Calculated properties

Q: What does LDA give for a bilayer of α-In2Se3-type In2Te3 (fourfold side down) in AbBcA BaAcB stacking (sites lettered from the bottom, anions in capitals) (remark: not checked against measurements; rough, as the gap is nearly or fully closed; a layer's own planes slip at some shifts, so it may keep its form only by symmetry)?
A: The E_v vs. top-surface vacuum level is -5.623 eV and the conduction band edge E_c relative to the vacuum level on the upper side is -5.569 eV.

Q: What does HSE06 on r2SCAN+rVV10 geometries give for a parallel bilayer of MgBr2 on GaSe in AbbA CaB stacking (sites lettered from the bottom, anions in capitals, strained to a common lattice) (remark: not checked against measurements)?
A: The vacuum-aligned VBM (upper-side vacuum as zero, at 0.21 of the Γ-to-K path) is -6.167 eV, the layer 1 character of the valence-band maximum (bottom layer = 1) is 97 %, the layer 2 character of the valence-band maximum (bottom layer = 1) is 3 %, the E_CBM(Γ) − E_vac (top side) is -3.382 eV, the layer 1 contribution to the CBM (layers counted from the bottom) is 98 % and the layer 2 contribution to the CBM (layers counted from the bottom) is 2 %.

Q: What does PBEsol give for 1L CuGaP₂S₆ (CuInP₂S₆ prototype) (relaxed from a polar start, dipole pointing up) (remark: not checked against measurements; another form is lower than the polar one)?
A: The E_v vs. top-surface vacuum level is -5.766 eV and the conduction band edge E_c relative to the vacuum level on the upper side is -4.177 eV.

Q: What does r2SCAN+rVV10 give for MgBr₂ on HfSe₂ (antiparallel heterobilayer, AbC BaC stacking) (sites lettered from the bottom, anions in capitals, strained to a common lattice) (remark: not checked against measurements)?
A: The VBM at Γ relative to the vacuum level above is -5.895 eV, the layer 1 character of the valence-band maximum (bottom layer = 1) is 100 %, the layer 2 character of the valence-band maximum (bottom layer = 1) is 0.00 %, the CBM energy at the M point referenced to the top-surface vacuum level is -4.875 eV, the layer 1 contribution to the CBM (layers counted from the bottom) is 100 % and the layer 2 contribution to the CBM (layers counted from the bottom) is 0.00 %.

Q: What does optB86b-vdW give for an antiparallel bilayer of CdI2-type ZnBr2 on GaSe in AbbA CbA stacking (sites lettered from the bottom, anions in capitals, strained to a common lattice) (remark: not checked against measurements)?
A: The E_v vs. top-surface vacuum level is -5.862 eV and the conduction band edge E_c relative to the vacuum level on the upper side is -3.965 eV.

Task: estimate the r2SCAN+rVV10 result for a bilayer of GaSe-type GaInSe2 (Se-In-Ga-Se from the bottom) on SnSe2 in AbC AbbA stacking (sites lettered from the bottom, anions in capitals, strained to a common lattice) (remark: not checked against measurements).
Answer: vacuum-aligned VBM (upper-side vacuum as zero, at 0.25 of the Γ-to-K path) -5.911 eV, layer 1 character of the valence-band maximum (bottom layer = 1) 23 %, layer 2 character of the valence-band maximum (bottom layer = 1) 77 %, CBM energy at the M point referenced to the top-surface vacuum level -4.963 eV, layer 1 contribution to the CBM (layers counted from the bottom) 97 % and layer 2 contribution to the CBM (layers counted from the bottom) 3 %

Task: estimate the rev-vdW-DF2 result for a bilayer of PtSSe (S-Pt-Se from the bottom) in AbC AcB stacking (sites lettered from the bottom, anions in capitals) (remark: not checked against measurements).
Answer: E_v vs. top-surface vacuum level -5.038 eV and conduction band edge E_c relative to the vacuum level on the upper side -4.359 eV

Task: estimate the LDA result for an AbC AbC-stacked parallel MgCl₂-on-PtSe₂ heterobilayer (sites lettered from the bottom, anions in capitals, strained to a common lattice) (remark: not checked against measurements).
Answer: E_v vs. top-surface vacuum level -5.564 eV and conduction band edge E_c relative to the vacuum level on the upper side -4.221 eV

Task: estimate the rev-vdW-DF2 result for a 4-layer stack of GaSe in AbbA BaaB AccA CaaC stacking (sites lettered from the bottom, anions in capitals) (remark: not checked against measurements).
Answer: E_v vs. top-surface vacuum level -5.454 eV and conduction band edge E_c relative to the vacuum level on the upper side -4.413 eV

Q: What does r2SCAN give for one monolayer of PbSnS₂ in the SnS structure type, oriented with Sn,S above and Pb,S below (relaxed from a polar start) (remark: not checked against measurements)?
A: The E_v vs. top-surface vacuum level is -5.051 eV and the conduction band edge E_c relative to the vacuum level on the upper side is -3.191 eV.

Task: estimate the HSE06 on r2SCAN+rVV10 geometries result for a bilayer of GaSe-type Ga2SSe (Se-Ga-Ga-S from the bottom) on GaSe in AbbA CaaC stacking (sites lettered from the bottom, anions in capitals, strained to a common lattice) (remark: not checked against measurements).
Answer: vacuum-aligned VBM (upper-side vacuum as zero, at 0.17 of the Γ-to-K path) -6.263 eV, layer 1 character of the valence-band maximum (bottom layer = 1) 50 %, layer 2 character of the valence-band maximum (bottom layer = 1) 50 %, E_CBM(Γ) − E_vac (top side) -3.693 eV, layer 1 contribution to the CBM (layers counted from the bottom) 21 % and layer 2 contribution to the CBM (layers counted from the bottom) 79 %

Task: estimate the rev-vdW-DF2 result for a 3-layer stack of α-In2Se3 (fourfold side down) in AbBcA CaAbC BcCaB stacking (sites lettered from the bottom, anions in capitals) (remark: not checked against measurements; rough, as the gap is nearly or fully closed).
Answer: E_v vs. top-surface vacuum level -6.481 eV and conduction band edge E_c relative to the vacuum level on the upper side -6.563 eV

Task: estimate the optB86b-vdW result for a bilayer of GaSe-type GaInS2 (S-In-Ga-S from the bottom) on PtSe2 in AbC BccB stacking (sites lettered from the bottom, anions in capitals, strained to a common lattice) (remark: not checked against measurements).
Answer: E_v vs. top-surface vacuum level -5.446 eV and conduction band edge E_c relative to the vacuum level on the upper side -4.311 eV

Task: estimate the optB86b-vdW result for a parallel bilayer of H-WTe2 on PtS2 in AbC BcB stacking (sites lettered from the bottom, anions in capitals, strained to a common lattice) (remark: not checked against measurements).
Answer: E_v vs. top-surface vacuum level -4.898 eV and conduction band edge E_c relative to the vacuum level on the upper side -4.386 eV

Q: What does rev-vdW-DF2 with spin-orbit coupling give for a 6-layer MoS₂ multilayer stacked AbA BcB CaC AbA BcB AbA from the bottom up (sites lettered from the bottom, anions in capitals) (remark: not checked against measurements)?
A: The VBM at Γ relative to the vacuum level above is -5.508 eV, the layer 1 character of the valence-band maximum (bottom layer = 1) is 0.00 %, the layer 2 character of the valence-band maximum (bottom layer = 1) is 2 %, the layer 3 character of the valence-band maximum (bottom layer = 1) is 11 %, the layer 4 character of the valence-band maximum (bottom layer = 1) is 34 % and the layer 5 character of the valence-band maximum (bottom layer = 1) is 42 %.

Task: estimate the LDA result for a parallel bilayer of Bi2Te3 in AbCaB AbCaB stacking (sites lettered from the bottom, anions in capitals) (remark: not checked against measurements).
Answer: E_v vs. top-surface vacuum level -5.196 eV and conduction band edge E_c relative to the vacuum level on the upper side -4.600 eV

Q: What does optB86b-vdW give for 2L WSSe (SWSe–SeWS, AbA BcB stacking) (under a vertical pressure of 1 GPa, sites lettered from the bottom, anions in capitals) (remark: not checked against measurements)?
A: The E_v vs. top-surface vacuum level is -5.824 eV and the conduction band edge E_c relative to the vacuum level on the upper side is -4.427 eV.

Task: estimate the optB86b-vdW result for a bilayer of H-WSeTe (Se-W-Te from the bottom) on H-WSeTe (Te-W-Se from the bottom) in AbA BaB stacking (sites lettered from the bottom, anions in capitals) (remark: not checked against measurements).
Answer: E_v vs. top-surface vacuum level -4.334 eV and conduction band edge E_c relative to the vacuum level on the upper side -3.466 eV

Q: What does rev-vdW-DF2 give for an antiparallel bilayer of GaSe-type InS in AbbA CbbC stacking (sites lettered from the bottom, anions in capitals) (remark: not checked against measurements)?
A: The E_v vs. top-surface vacuum level is -6.281 eV and the conduction band edge E_c relative to the vacuum level on the upper side is -5.029 eV.

Q: What does optB86b-vdW give for a bilayer of GaSe-type Ga2SSe (Se-Ga-Ga-S from the bottom) on PtSe2 in AbC AbbA stacking (sites lettered from the bottom, anions in capitals, strained to a common lattice) (remark: not checked against measurements)?
A: The E_v vs. top-surface vacuum level is -5.659 eV and the conduction band edge E_c relative to the vacuum level on the upper side is -4.496 eV.

Task: estimate the r2SCAN+rVV10 result for a bilayer of MoSiGeN4 (N-Si-N-Mo-N-Ge-N from the bottom) on MoSiGeN4 (N-Ge-N-Mo-N-Si-N from the bottom) in AbBcBbA BcCaCcB stacking (sites lettered from the bottom, anions in capitals) (remark: not checked against measurements).
Answer: VBM at Γ relative to the vacuum level above -5.643 eV, layer 1 character of the valence-band maximum (bottom layer = 1) 95 %, layer 2 character of the valence-band maximum (bottom layer = 1) 5 %, vacuum-aligned CBM at K (top-side vacuum reference) -4.335 eV, layer 1 contribution to the CBM (layers counted from the bottom) 0.00 % and layer 2 contribution to the CBM (layers counted from the bottom) 100 %

Task: estimate the rev-vdW-DF2 with spin-orbit coupling result for an antiparallel bilayer of H-WTe2 on SnS2 in AbC BaB stacking (sites lettered from the bottom, anions in capitals, strained to a common lattice) (remark: not checked against measurements; rough, as the gap is nearly or fully closed).
Answer: VBM energy at K with the top-side vacuum level set to zero -4.691 eV, layer 1 character of the valence-band maximum (bottom layer = 1) 1 %, layer 2 character of the valence-band maximum (bottom layer = 1) 99 %, CBM energy at the M point referenced to the top-surface vacuum level -4.927 eV, layer 1 contribution to the CBM (layers counted from the bottom) 98 % and layer 2 contribution to the CBM (layers counted from the bottom) 2 %

Q: What does HSE06 on r2SCAN+rVV10 geometries give for a bilayer of GaSe-type GaInTe2 (Te-In-Ga-Te from the bottom) on GaSe-type GaInTe2 (Te-Ga-In-Te from the bottom) in AbbA CbbC stacking (sites lettered from the bottom, anions in capitals) (remark: not checked against measurements)?
A: The vacuum-aligned VBM (upper-side vacuum as zero, at 0.15 of the Γ-to-K path) is -5.367 eV, the layer 1 character of the valence-band maximum (bottom layer = 1) is 50 %, the layer 2 character of the valence-band maximum (bottom layer = 1) is 50 %, the E_CBM(Γ) − E_vac (top side) is -3.749 eV, the layer 1 contribution to the CBM (layers counted from the bottom) is 50 % and the layer 2 contribution to the CBM (layers counted from the bottom) is 50 %.

Q: What does LDA give for 2L In₂S₃ (α-In₂Se₃ type, fourfold sides outward, AbBcA BaCcB) (under a vertical pressure of 4 GPa, sites lettered from the bottom, anions in capitals) (remark: not checked against measurements; a layer's own planes slip at some shifts, so it may keep its form only by symmetry)?
A: The E_v vs. top-surface vacuum level is -5.114 eV and the conduction band edge E_c relative to the vacuum level on the upper side is -4.556 eV.

Q: What does rev-vdW-DF2 with spin-orbit coupling give for a bilayer of MoSiGeN4 (N-Ge-N-Mo-N-Si-N from the bottom) on MoSi2N4 in AbBcBbA BaAcAaB stacking (sites lettered from the bottom, anions in capitals, strained to a common lattice) (remark: not checked against measurements)?
A: The VBM at Γ relative to the vacuum level above is -4.854 eV, the layer 1 character of the valence-band maximum (bottom layer = 1) is 98 %, the layer 2 character of the valence-band maximum (bottom layer = 1) is 2 %, the vacuum-aligned CBM at K (top-side vacuum reference) is -3.946 eV, the layer 1 contribution to the CBM (layers counted from the bottom) is 0.00 % and the layer 2 contribution to the CBM (layers counted from the bottom) is 100 %.

Q: What does HSE06 on r2SCAN+rVV10 geometries give for a bilayer of ZrSSe (S-Zr-Se from the bottom) in AbC BaC stacking (sites lettered from the bottom, anions in capitals) (remark: not checked against measurements)?
A: The VBM at Γ relative to the vacuum level above is -6.482 eV, the layer 1 character of the valence-band maximum (bottom layer = 1) is 13 %, the layer 2 character of the valence-band maximum (bottom layer = 1) is 87 %, the CBM energy at the M point referenced to the top-surface vacuum level is -5.098 eV, the layer 1 contribution to the CBM (layers counted from the bottom) is 100 % and the layer 2 contribution to the CBM (layers counted from the bottom) is 0.00 %.

Task: estimate the rev-vdW-DF2 with spin-orbit coupling result for an antiparallel bilayer of CdI2-type ZnCl2 on PtS2 in AbC AcB stacking (sites lettered from the bottom, anions in capitals, strained to a common lattice) (remark: not checked against measurements).
Answer: vacuum-aligned VBM (upper-side vacuum as zero, at 0.33 of the Γ-to-K path) -6.237 eV, layer 1 character of the valence-band maximum (bottom layer = 1) 96 %, layer 2 character of the valence-band maximum (bottom layer = 1) 4 %, CBM with respect to the top-surface vacuum level (at 0.46 of the distance from Γ to M) -4.580 eV, layer 1 contribution to the CBM (layers counted from the bottom) 98 % and layer 2 contribution to the CBM (layers counted from the bottom) 2 %

Task: estimate the HSE06 on r2SCAN+rVV10 geometries result for an α-In2Se3-type monolayer of GaInS2Se (S-Ga-Se-In-S from the bottom) (the polar form is the one with its fourfold metal below, in the reversed form with its fourfold metal above, on the polar form's lattice) (remark: not checked against measurements).
Answer: valence band maximum at 0.25 of the way from Γ to M relative to the upper vacuum level -5.814 eV and E_CBM(Γ) − E_vac (top side) -3.994 eV

Task: estimate the HSE06 on r2SCAN+rVV10 geometries result for HfSSe(S-Hf-Se)/SnS₂ in AbC BcA stacking, HfSSe on top and its atoms listed from the bottom (sites lettered from the bottom, anions in capitals, strained to a common lattice) (remark: not checked against measurements).
Answer: VBM at Γ relative to the vacuum level above -6.326 eV, layer 1 character of the valence-band maximum (bottom layer = 1) 0.00 %, layer 2 character of the valence-band maximum (bottom layer = 1) 100 %, CBM energy at the M point referenced to the top-surface vacuum level -5.049 eV, layer 1 contribution to the CBM (layers counted from the bottom) 65 % and layer 2 contribution to the CBM (layers counted from the bottom) 35 %

Task: estimate the HSE06 on r2SCAN+rVV10 geometries result for an SnS-type monolayer of Ge₂STe (Ge and S above, Ge and Te below) (relaxed from a polar start) (remark: not checked against measurements; another form is lower than the polar one).
Answer: valence-band maximum (VBM) referenced to the upper vacuum level, located 0.83 of the way along Γ→X -4.612 eV and vacuum-aligned CBM at Y (top-side vacuum reference) -3.212 eV

Q: What does LDA give for a bilayer of BiTeI (Te-Bi-I from the bottom) on BiTeI (I-Bi-Te from the bottom) in AcB CbA stacking (sites lettered from the bottom, anions in capitals) (remark: not checked against measurements)?
A: The E_v vs. top-surface vacuum level is -5.565 eV and the conduction band edge E_c relative to the vacuum level on the upper side is -4.487 eV.

Task: estimate the r2SCAN+rVV10 result for a 6-layer stack of BN in Ab Bc Ab Bc Ca Ab stacking (sites lettered from the bottom, anions in capitals) (remark: not checked against measurements).
Answer: VBM energy at K with the top-side vacuum level set to zero -5.728 eV, layer 1 character of the valence-band maximum (bottom layer = 1) 98 %, layer 2 character of the valence-band maximum (bottom layer = 1) 0.00 %, layer 3 character of the valence-band maximum (bottom layer = 1) 2 %, layer 4 character of the valence-band maximum (bottom layer = 1) 0.00 % and layer 5 character of the valence-band maximum (bottom layer = 1) 0.00 %